Relaxed structures from a DFT study of C on N's site next to Mg on B's site in BN (F-43m)

They can include metastable forms and reference structures, such as a clean host or a free molecule. Learned potentials proposed many of the starting structures, and made any amorphous part.

A periodic cell (B127CMgN127, charge -1, net moment 1 μB), relaxed in HSE06:
256
Lattice="-7.1926 7.1926 7.1926 7.1926 -7.1926 7.1926 7.1926 7.1926 -7.1926" pbc="T T T"
N 6.293 8.09 -6.293
B 5.394 7.192 -5.394
N 4.494 4.506 -4.485
N 6.292 6.293 -4.496
N 4.497 8.09 -4.494
B 3.594 3.601 -3.591
B 5.393 5.398 -3.593
B 8.977 5.386 -3.605
B 3.596 7.194 -3.596
B 5.396 8.987 -3.591
N 4.496 2.697 -2.696
N 2.7 4.495 -2.694
N 6.292 4.495 -2.698
N 9.848 4.454 -2.703
N 4.496 6.296 -2.695
N 8.089 6.292 -2.699
N 2.7 8.094 -2.7
N 6.293 8.09 -2.694
B 10.789 1.799 -1.8
B 1.814 3.582 -1.791
B 5.394 3.597 -1.799
B 8.974 3.58 -1.8
B 3.596 5.395 -1.797
B 7.193 5.395 -1.8
B 5.394 7.193 -1.798
B 3.595 8.99 -1.8
B 1.809 10.801 -1.805
N 2.709 2.687 -0.898
N 6.293 2.698 -0.901
N 9.889 2.693 -0.9
N 0.939 4.457 -0.89
N 4.497 4.497 -0.901
N 8.087 4.495 -0.9
N 2.7 6.291 -0.897
N 6.293 6.297 -0.901
N 4.495 8.089 -0.902
N 2.698 9.889 -0.903
B 3.596 -0.001 0.001
B 7.193 0.003 -0.001
B 1.803 1.793 0.001
B 5.397 1.8 -0.001
B 8.995 1.8 -0.005
B 0.011 3.583 0.012
B 3.602 3.594 0
B 7.193 3.602 -0.005
B 1.811 5.384 0.011
B 5.396 5.4 -0.004
B 0.021 7.155 0.022
B 3.595 7.191 -0.001
B 1.792 8.984 -0.007
B 5.392 8.986 -0.005
B 3.593 10.783 -0.006
B 1.792 12.585 -0.006
N 11.688 -0.898 0.899
N 2.696 0.898 0.895
N 6.297 0.904 0.894
N 9.902 0.9 0.888
N 0.906 2.687 0.907
N 4.499 2.704 0.892
N 8.099 2.705 0.889
N 11.691 2.69 0.905
N -0.89 4.457 0.94
N 2.708 4.49 0.906
N 6.294 4.508 0.888
N 0.934 6.286 0.934
N 4.496 6.295 0.899
N 8.084 6.297 0.905
N 2.698 8.088 0.898
N 6.291 8.092 0.9
N 0.893 9.884 0.893
N 4.494 9.878 0.887
N 2.689 11.681 0.888
N 0.886 13.485 0.887
B 7.197 -1.792 1.794
B 10.787 -1.792 1.803
B 1.781 -0.002 1.782
B 5.396 0.002 1.8
B 9.006 0.007 1.783
B 0.001 1.793 1.803
B 3.602 1.803 1.794
B 7.204 1.81 1.784
B 10.795 1.798 1.796
B -1.792 3.582 1.814
B 1.804 3.592 1.805
B 5.401 3.612 1.783
B 8.997 3.603 1.794
B 0.01 5.384 1.812
B 3.601 5.393 1.803
B 7.192 5.401 1.796
B 1.809 7.186 1.81
B 5.393 7.193 1.799
B -0.008 8.984 1.792
B 3.593 8.985 1.792
B -1.806 10.801 1.81
B 1.79 10.782 1.791
B -0.006 12.585 1.792
N 8.092 -2.695 2.7
N 2.655 -0.904 2.655
N 6.311 -0.896 2.678
N 9.893 -0.896 2.697
N 0.894 0.898 2.697
N 4.497 0.918 2.678
N 8.132 0.908 2.658
N -0.899 2.687 2.71
N 2.699 2.698 2.7
N 6.302 2.738 2.658
N 9.901 2.704 2.692
N -2.695 4.495 2.701
N 0.905 4.49 2.708
N 4.498 4.499 2.697
N 8.098 4.507 2.692
N -0.897 6.291 2.701
N 2.707 6.293 2.707
N 6.291 6.296 2.699
N -2.701 8.094 2.701
N 0.898 8.088 2.698
N 4.495 8.091 2.697
N -0.903 9.889 2.698
N 2.689 9.879 2.69
N 0.888 11.681 2.69
B 7.197 -3.6 3.602
B 5.415 -1.837 3.557
B 8.988 -1.793 3.601
B 0 -0.001 3.597
B 3.557 0.021 3.557
B 7.224 0.035 3.564
B 1.793 1.803 3.602
B 5.429 1.83 3.564
B 9.004 1.809 3.586
B -3.591 3.601 3.595
B -0.001 3.594 3.603
B 3.6 3.595 3.601
B 7.203 3.61 3.586
B -1.797 5.395 3.596
B 1.802 5.393 3.602
B 5.395 5.395 3.597
B -3.596 7.194 3.596
B -0.001 7.191 3.595
B 3.599 7.192 3.6
B 7.188 7.195 3.601
B -1.801 8.99 3.595
B 1.792 8.985 3.594
B -0.006 10.783 3.594
B 3.587 10.776 3.587
C 4.294 -1.1 4.295
N 6.434 1.04 4.343
N 6.311 -2.716 4.498
N 8.097 -0.897 4.498
N 2.677 0.918 4.498
N -2.697 2.697 4.496
N 0.891 2.704 4.499
N 4.497 2.703 4.498
N 8.126 2.732 4.487
N -4.486 4.506 4.495
N -0.901 4.497 4.497
N 2.696 4.499 4.499
N 6.295 4.499 4.493
N -2.696 6.296 4.496
N 0.899 6.295 4.497
N 4.497 6.295 4.497
N -4.494 8.09 4.497
N -0.902 8.089 4.496
N 2.697 8.091 4.495
N 6.291 8.092 4.498
N 0.886 9.878 4.494
N 4.493 9.888 4.493
B 7.193 -5.395 5.397
B 5.396 -3.595 5.397
B 3.557 -1.837 5.415
B 7.224 -1.831 5.43
B 1.799 0.002 5.397
Mg 5.37 -0.023 5.371
B 8.988 -0.001 5.393
B -0.001 1.8 5.397
B 3.563 1.83 5.43
B 7.214 1.82 5.356
B -1.799 3.597 5.395
B 1.783 3.613 5.401
B 5.393 3.594 5.394
B -3.593 5.398 5.393
B -0.005 5.4 5.396
B 3.597 5.395 5.396
B 7.191 5.394 5.392
B -5.395 7.192 5.395
B -1.799 7.193 5.395
B 1.798 7.193 5.394
B 5.394 7.193 5.394
B -3.592 8.987 5.396
B -0.005 8.986 5.393
N 6.297 -4.5 6.298
N 4.497 -2.716 6.312
N 2.677 -0.896 6.312
N 0.894 0.904 6.298
N 8.092 0.894 6.288
N -0.902 2.698 6.294
N 2.658 2.738 6.303
N 6.287 2.698 6.288
N -2.698 4.495 6.293
N 0.888 4.508 6.294
N 4.492 4.499 6.296
N 8.09 4.496 6.29
N -4.496 6.293 6.293
N -0.902 6.297 6.294
N 2.698 6.296 6.292
N 6.29 6.294 6.291
N -6.294 8.09 6.294
N -2.695 8.09 6.294
N 0.899 8.092 6.292
N 4.498 8.092 6.291
N 6.434 -1.052 6.434
N 4.342 1.04 6.434
B 5.397 -5.395 7.194
B 3.602 -3.6 7.198
B 1.793 -1.792 7.198
B 5.429 -1.831 7.224
B -0.001 0.003 7.194
B 3.563 0.035 7.224
B 1.784 1.81 7.205
B 5.356 1.82 7.214
B -0.005 3.602 7.194
B 3.585 3.61 7.203
B 7.185 3.59 7.186
B -1.8 5.395 7.194
B 1.795 5.401 7.192
B 5.392 5.394 7.192
B 3.601 7.195 7.188
B 7.187 7.191 7.188
N 2.699 -2.695 8.093
N 4.497 -0.897 8.098
N 2.658 0.908 8.132
N 6.287 0.894 8.093
N 0.888 2.705 8.099
N 4.487 2.733 8.127
N -0.901 4.495 8.088
N 2.691 4.507 8.099
N 6.289 4.496 8.091
N -2.7 6.292 8.089
N 0.905 6.297 8.084
B 3.6 -1.793 8.989
B 1.783 0.007 9.007
B 5.393 -0.001 8.988
B -0.005 1.8 8.996
B 3.585 1.809 9.005
B -1.801 3.58 8.974
B 1.793 3.603 8.997
B -3.606 5.386 8.977
N -2.703 4.454 9.848
N 2.696 -0.896 9.893
N 0.888 0.9 9.902
N -0.901 2.693 9.889
N 2.691 2.704 9.901
B 1.802 -1.792 10.788
B -1.8 1.799 10.789
B 1.795 1.798 10.795
N 0.899 -0.898 11.689
N 0.905 2.69 11.692

A periodic cell (B127CMgN127, charge +1, net moment 1 μB), relaxed in DD-r2SCAN (22.4% exact exchange):
256
Lattice="-7.1836 7.1836 7.1836 7.1836 -7.1836 7.1836 7.1836 7.1836 -7.1836" pbc="T T T"
B 7.16 5.454 -5.424
N 8.045 4.612 -4.562
N 4.493 4.49 -4.491
N 6.271 6.313 -4.497
N 4.486 8.088 -4.487
B 3.597 3.588 -3.589
B 5.39 5.391 -3.599
B 3.594 7.185 -3.589
N 11.659 2.701 -2.692
N 2.695 4.49 -2.694
N 6.304 4.488 -2.705
N 4.492 6.287 -2.696
N 2.694 8.083 -2.691
N 4.484 9.878 -2.69
Mg 7.347 1.963 -1.952
B 1.798 3.59 -1.798
B 5.376 3.607 -1.776
B 9.081 3.674 -1.822
B 3.587 5.392 -1.799
B 7.193 5.39 -1.808
B 1.794 7.189 -1.795
B 5.393 7.179 -1.804
B 3.588 8.981 -1.798
N 2.695 2.696 -0.902
N 9.894 2.697 -0.898
N 4.472 4.513 -0.9
N 8.091 4.492 -0.915
N 2.69 6.289 -0.9
N 6.29 6.285 -0.903
N 0.902 8.088 -0.89
N 4.49 8.077 -0.899
N 2.69 9.879 -0.893
N 6.192 2.805 -0.783
B 3.595 0.009 -0.006
B 1.797 1.802 -0.007
B 5.377 1.821 0.008
B 9.01 1.815 0.033
B 3.587 3.593 0.001
B 7.158 3.619 0.02
B 1.793 5.378 -0.006
B 5.39 5.389 -0.003
B 0.001 7.182 -0.001
B 3.602 7.159 -0.023
B 1.79 8.995 0
B 5.402 8.962 -0.015
B 3.571 10.778 0.003
N 0.892 -0.864 0.873
N 4.489 -0.895 0.899
N 11.674 -0.898 0.899
N 2.695 0.908 0.891
N 6.29 0.898 0.899
N 9.896 0.886 0.917
N 0.896 2.695 0.894
N 4.471 2.698 0.918
N 8.084 2.696 0.899
N 2.691 4.487 0.896
N 6.288 4.519 0.923
N 0.9 6.268 0.886
N 4.491 6.284 0.896
N -0.897 8.077 0.896
N 2.693 8.079 0.907
N 6.285 8.077 0.898
N 0.897 9.887 0.907
N 4.462 9.867 0.925
N 2.688 11.677 0.908
B 3.722 8.817 1.663
B 3.589 -1.781 1.797
B 7.175 -1.81 1.814
B 10.778 -1.8 1.8
B 1.796 0.023 1.783
B 5.387 0.004 1.797
B 8.982 -0.009 1.813
B 12.565 0.014 1.795
B -0.002 1.802 1.792
B 3.587 1.804 1.8
B 7.185 1.794 1.797
B 10.784 1.806 1.809
B -1.797 3.59 1.796
B 1.793 3.586 1.795
B 5.386 3.594 1.8
B 8.98 3.598 1.798
B -0.007 5.364 1.783
B 3.593 5.37 1.793
B 7.186 5.396 1.803
B 1.788 7.137 1.784
B 5.41 7.159 1.785
B -0.006 8.973 1.788
B 1.733 10.85 1.794
N 4.478 -2.691 2.7
N 8.08 -2.699 2.702
N 2.701 -0.867 2.685
N 6.285 -0.898 2.698
N 9.881 -0.901 2.7
N 0.896 0.908 2.69
N 4.495 0.907 2.693
N 8.085 0.896 2.696
N -0.902 2.694 2.695
N 2.688 2.694 2.699
N 6.29 2.695 2.692
N 9.875 2.695 2.695
N 0.894 4.479 2.693
N 4.491 4.487 2.697
N 8.082 4.492 2.694
N -0.91 6.24 2.664
N 2.696 6.262 2.689
N 6.287 6.291 2.699
N 0.891 8.015 2.663
N 4.477 8.079 2.694
N -0.896 9.878 2.673
N 2.423 10.071 2.965
B 0.021 10.849 3.484
B 7.184 -3.591 3.6
B 5.391 -1.782 3.602
B 8.98 -1.799 3.598
B 1.803 -1.725 3.581
B -0.005 0.017 3.587
B 3.603 0.022 3.592
B 7.186 0.002 3.596
B -1.798 1.801 3.595
B 1.793 1.801 3.593
B 5.394 1.801 3.591
B 8.98 1.797 3.593
B -0.005 3.587 3.595
B 3.592 3.585 3.592
B 7.187 3.592 3.59
B 10.769 3.591 3.593
B -1.811 5.37 3.587
B 1.792 5.363 3.59
B 5.394 5.377 3.592
B 8.976 5.389 3.591
B -0.048 7.124 3.564
B 3.602 7.135 3.591
B 1.804 8.773 3.571
B -1.81 8.952 3.572
B 3.591 -3.518 3.654
C 1.318 10.112 4.071
N -0.987 7.957 4.378
N 8.08 -4.489 4.488
N 6.283 -2.691 4.492
N 2.764 -2.57 4.526
N 0.898 -0.874 4.487
N 4.513 -0.865 4.495
N 8.083 -0.896 4.493
N -0.901 0.904 4.491
N 2.696 0.908 4.491
N 6.296 0.907 4.492
N 0.893 2.693 4.495
N 4.494 2.694 4.49
N 8.083 2.695 4.491
N -0.906 4.481 4.495
N 2.694 4.479 4.492
N 6.29 4.487 4.488
N 9.868 4.485 4.491
N -2.719 6.257 4.488
N 0.893 6.258 4.492
N 4.498 6.269 4.486
N 2.717 8.014 4.494
N 6.276 8.087 4.486
N -2.687 9.874 4.49
B 7.182 -5.382 5.384
B 5.389 -3.582 5.395
B 7.185 -1.793 5.39
B 3.626 -1.728 5.411
B 1.799 0.016 5.391
B 5.402 0.018 5.39
B -0.002 1.796 5.389
B 3.595 1.8 5.39
B 7.188 1.802 5.389
B -1.806 3.589 5.393
B 1.793 3.584 5.393
B 5.393 3.588 5.386
B 8.974 3.595 5.385
B -3.605 5.381 5.387
B -0.008 5.372 5.395
B 3.604 5.361 5.383
B 7.183 5.392 5.384
B 1.825 7.108 5.387
B -1.809 7.17 5.362
B 5.389 7.181 5.385
B -3.586 8.979 5.385
B 3.598 8.972 5.392
N 8.078 -6.275 6.275
N 6.282 -4.488 6.281
N 4.498 -2.68 6.292
N 8.082 -2.697 6.281
N 2.699 -0.871 6.299
N 6.291 -0.893 6.287
N 0.895 0.904 6.287
N 4.494 0.906 6.289
N -0.907 2.691 6.295
N 2.692 2.693 6.288
N 6.289 2.697 6.287
N -2.704 4.482 6.297
N 0.893 4.479 6.296
N 4.493 4.483 6.284
N 8.08 4.495 6.286
N 2.715 6.246 6.302
N -4.492 6.288 6.285
N -0.899 6.276 6.289
N 6.283 6.291 6.278
N -2.69 8.085 6.279
N 4.488 8.076 6.284
N 1.05 7.919 6.435
B 7.182 -7.165 7.168
B 5.388 -5.384 7.183
B 3.604 -3.582 7.191
B 7.183 -3.595 7.179
B 1.802 -1.789 7.182
B 5.393 -1.793 7.186
B 0.007 -0.004 7.178
B 3.591 0.013 7.191
B 1.793 1.798 7.186
B 5.389 1.798 7.184
B -0.006 3.586 7.195
B 3.593 3.585 7.184
B 7.177 3.602 7.18
B -5.395 5.404 7.177
B -1.804 5.385 7.189
B 1.798 5.361 7.199
B 5.386 5.39 7.176
B -0.015 7.151 7.212
B 3.604 7.173 7.19
N 6.281 -6.277 8.076
N 4.491 -4.488 8.083
N 2.694 -2.692 8.079
N 6.286 -2.704 8.074
N 0.899 -0.896 8.08
N 4.487 -0.899 8.078
N 2.688 0.905 8.082
N 0.893 2.693 8.088
N 4.488 2.695 8.078
N -0.911 4.481 8.093
N 2.696 4.48 8.09
N 6.278 4.505 8.07
N 0.904 6.256 8.108
B 3.589 -1.795 8.978
B 1.795 0.002 8.978
B 5.379 -0.01 8.971
B 0.002 1.795 8.984
B 3.584 1.795 8.974
B -1.802 3.592 9.001
B 1.796 3.586 8.989
B 5.384 3.594 8.969
N 4.481 -2.703 9.875
N 2.687 -0.9 9.874
N 0.895 0.899 9.878
N 4.469 0.892 9.854
N -0.905 2.694 9.883
N 2.694 2.693 9.88
B 0 0.006 10.778
B 3.584 -0.007 10.77
B -1.798 1.81 10.781
B 1.798 1.796 10.777
N 0.895 -0.894 11.672
N 2.693 0.897 11.67
B 1.795 0.005 12.567

A periodic cell (B127CMgN127), relaxed in DD-r2SCAN (22.4% exact exchange):
256
Lattice="-7.1836 7.1836 7.1836 7.1836 -7.1836 7.1836 7.1836 7.1836 -7.1836" pbc="T T T"
N 8.077 6.289 -6.281
B 7.17 5.421 -5.374
N 8.057 4.521 -4.458
N 6.277 6.298 -4.481
B 7.17 3.605 -3.559
B 5.377 5.398 -3.581
N 4.483 2.695 -2.687
N 8.077 2.698 -2.691
N 6.277 4.498 -2.681
N 4.484 6.291 -2.688
B 3.585 1.795 -1.79
B 7.181 1.797 -1.791
B 10.775 1.796 -1.794
B 5.38 3.594 -1.785
B 8.978 3.594 -1.791
B 3.584 5.394 -1.788
B 7.181 5.395 -1.785
B 5.381 7.191 -1.788
B 3.608 9.013 -1.812
B 1.833 10.805 -1.833
N 2.818 10.025 -1.023
N 0.898 0.898 -0.895
N 4.488 0.899 -0.897
N 8.082 0.901 -0.898
N 11.672 0.899 -0.897
N 2.691 2.693 -0.896
N 6.284 2.694 -0.896
N 9.874 2.693 -0.898
N 4.487 4.489 -0.894
N 8.081 4.491 -0.896
N 2.687 6.287 -0.891
N 6.286 6.288 -0.894
N 4.488 8.088 -0.891
B 3.591 0.002 0
B 7.186 0.004 0
B 10.769 0.006 -0.001
B 1.794 1.797 0.001
B 5.386 1.796 0.003
B 8.978 1.797 0.001
B 0 3.592 -0.001
B 3.59 3.592 0.003
B 7.185 3.59 0.004
B 10.771 3.589 0
B 1.795 5.389 0.001
B 5.396 5.379 0.008
B 3.608 7.167 0.033
Mg 1.734 9.041 0.061
N 4.493 -0.892 0.896
N 8.081 -0.897 0.897
N 11.666 -0.891 0.899
N -0.9 0.9 0.899
N 2.69 0.898 0.897
N 6.285 0.9 0.897
N 9.875 0.9 0.898
N 0.899 2.694 0.897
N 4.488 2.693 0.898
N 8.082 2.693 0.898
N 2.695 4.487 0.901
N 6.293 4.482 0.899
N 9.875 4.49 0.897
N 0.899 6.28 0.896
N 4.518 6.257 0.906
N 2.818 7.957 1.046
C 0.631 10.144 1.164
B 3.603 -1.788 1.795
B 10.764 -1.788 1.798
B 1.794 0.005 1.798
B 5.386 0.001 1.792
B 8.976 0.002 1.797
B 12.563 0.011 1.798
B 0.002 1.8 1.794
B 3.587 1.796 1.793
B 7.183 1.795 1.796
B 10.773 1.799 1.797
B -1.793 3.593 1.792
B 1.796 3.592 1.796
B 5.391 3.588 1.797
B 8.98 3.592 1.796
B 0.003 5.387 1.793
B 3.601 5.375 1.805
B 7.187 5.384 1.797
B 1.833 7.147 1.826
B 5.4 7.174 1.805
B -0.045 8.926 1.84
B 3.628 8.942 1.826
B 1.849 10.82 1.84
N 4.491 -2.695 2.693
N 11.66 -2.685 2.702
N 2.692 -0.895 2.696
N 6.28 -0.903 2.685
N 9.873 -0.896 2.693
N 0.897 0.9 2.696
N 4.479 0.898 2.684
N 8.078 0.896 2.691
N 11.671 0.902 2.693
N -0.891 2.695 2.686
N 2.692 2.693 2.694
N 6.284 2.692 2.691
N 9.879 2.697 2.691
N 0.9 4.487 2.695
N 4.494 4.481 2.699
N 8.083 4.491 2.691
N 2.7 6.249 2.731
N -0.898 6.284 2.693
N 6.294 6.281 2.699
N 0.897 8.067 2.711
N 4.526 8.075 2.731
N -0.93 9.902 2.726
N 2.708 9.878 2.711
B 3.603 -3.593 3.6
B 10.764 -3.59 3.6
B 1.808 -1.775 3.613
B 5.386 -1.8 3.588
B 8.972 -1.805 3.583
B -0.003 0.011 3.599
B 3.589 0.002 3.59
B 7.174 -0.009 3.579
B 10.767 0.008 3.598
B -1.787 1.803 3.583
B 1.795 1.798 3.593
B 5.374 1.791 3.577
B 8.979 1.796 3.593
B 0.004 3.593 3.588
B 3.59 3.588 3.594
B 7.187 3.588 3.591
B -1.792 5.389 3.588
B 1.8 5.372 3.606
B 5.391 5.384 3.594
B 0.001 7.172 3.6
B 3.602 7.174 3.604
B -1.817 8.967 3.613
B 1.796 8.979 3.598
N 4.493 -4.491 4.496
N 8.081 -4.491 4.491
N 2.692 -2.692 4.493
N 6.28 -2.703 4.485
N 9.873 -2.694 4.492
N 0.896 -0.891 4.496
N 4.48 -0.903 4.485
N 8.073 -0.927 4.461
N -0.898 0.902 4.492
N 2.692 0.899 4.491
N 6.248 0.891 4.453
N 9.871 0.904 4.491
N -2.666 2.702 4.461
N 0.898 2.694 4.491
N 4.483 2.692 4.486
N 8.083 2.692 4.484
N -0.89 4.495 4.485
N 2.693 4.48 4.5
N 6.286 4.489 4.489
N -2.689 6.295 4.485
N 0.899 6.282 4.496
N 4.494 6.281 4.499
N -4.491 8.083 4.491
N -0.9 8.083 4.493
N 2.694 8.081 4.493
B 7.186 -5.388 5.392
B 5.386 -3.596 5.389
B 8.976 -3.591 5.389
B 3.589 -1.797 5.39
B 7.174 -1.809 5.378
B 1.796 0.006 5.394
B 5.375 -0.01 5.378
B 8.946 -0.016 5.372
B -0.001 1.799 5.389
B 3.59 1.796 5.388
B 7.153 1.759 5.351
B -1.783 3.601 5.378
B 1.796 3.589 5.392
B 5.379 3.591 5.377
B -3.582 5.4 5.378
B 0.004 5.389 5.389
B 3.589 5.386 5.39
B 7.184 5.396 5.377
B -5.389 7.185 5.388
B -1.795 7.186 5.39
B 1.795 7.184 5.389
B 5.389 7.186 5.39
N 7.934 0.773 6.161
N 6.285 -4.491 6.288
N 4.479 -2.704 6.286
N 8.078 -2.697 6.284
N 2.692 -0.897 6.287
N 6.248 -0.935 6.279
N 0.898 0.9 6.288
N 4.486 0.897 6.285
N -0.895 2.697 6.284
N 2.693 2.693 6.289
N 6.268 2.694 6.271
N -2.657 4.527 6.279
N 0.898 4.49 6.288
N 4.486 4.492 6.287
N 8.081 4.507 6.271
N -4.489 6.289 6.285
N -0.889 6.296 6.286
N 2.692 6.287 6.287
N 6.283 6.289 6.287
B 7.153 -0.037 7.147
B -3.555 3.622 7.147
B 7.139 3.636 7.13
B 7.181 -7.179 7.185
B 5.386 -5.385 7.184
B 1.795 -1.795 7.186
B 5.374 -1.811 7.179
B -0.001 0.002 7.187
B 3.59 0 7.184
B -1.797 1.796 7.184
B 1.795 1.797 7.185
B 5.381 1.795 7.183
B -0.001 3.592 7.183
B 3.587 3.594 7.185
B -5.387 5.394 7.183
B -1.781 5.401 7.179
B 1.793 5.389 7.184
B 5.367 5.408 7.171
N 4.488 -4.49 8.081
N 6.284 -2.697 8.08
N 0.898 -0.897 8.082
N 4.483 -0.902 8.08
N -0.895 0.896 8.084
N 2.693 0.901 8.081
N 6.268 0.883 8.082
N -2.689 2.692 8.08
N 0.898 2.693 8.08
N 4.486 2.698 8.086
N -4.475 4.507 8.082
N -0.896 4.491 8.08
N 2.692 4.491 8.082
N 6.254 4.521 8.106
B 3.59 -1.794 8.976
B 1.796 0.004 8.977
B 5.379 -0.011 8.978
B -0.001 1.795 8.98
B 3.587 1.797 8.982
B -1.795 3.588 8.976
B 1.792 3.59 8.977
B 5.354 3.605 8.993
B -0.002 5.384 8.975
N 4.494 -2.689 9.869
N 2.693 -0.888 9.868
N 0.898 0.9 9.877
N 4.486 0.899 9.88
N -0.896 2.692 9.879
N 2.692 2.694 9.879
N 0.897 4.482 9.87
B 3.601 -3.583 10.762
B 1.8 -1.782 10.76
B 0.004 0.001 10.777
B 3.589 0.002 10.774
B -1.781 1.791 10.789
B 1.793 1.796 10.777
B -0.002 3.588 10.772
N 2.7 -2.657 11.637
N 0.899 -0.892 11.669
N -0.889 0.898 11.684
